{"compound": "triclinic MgZn₂In₂Se₆", "space_group": "No. 1", "method": "LDA+U", "remark": "doubtful: it includes the strain energy of another functional's geometry", "enthalpy of mixing ΔH_mix from the R3 end members Zn₃In₂Se₆ and Mg₃In₂Se₆ [meV/atom]": -0.169}